First-principles data

formula, case, functional, remark, electron affinity (EA) [eV]
PbSe, "2D sheet, isotropic in-plane strain of +1.2%", GGA-PBEsol, -, 3.35
Al2MgS4, 2D sheet, HSE06@PBE, -, 2.84
WS2, "2D sheet, uniaxial strain of +3.2% in the sheet plane, transverse to the shortest primitive vector", GGA-PBEsol, -, 4.04
Bi3AsSe6, "2D sheet, +2.4% uniaxial strain along the shortest lattice vector", r²SCAN, doubtful, 5.32
Sb2SSeTe, 2D sheet, DFT-LDA, doubtful, 4.25
AgP2BiSe6, "2D sheet, isotropic in-plane strain of +1.5%", PW91, -, 4.35
GeS, "2D sheet, isotropic in-plane strain of +3%", rSCAN, doubtful: it relaxed to a cell whose proportions differ from the given one's by over 8%, 3.29
W3MoS2Se6, "2D sheet, isotropic in-plane strain of +3%", GGA-PBE, doubtful, 4.01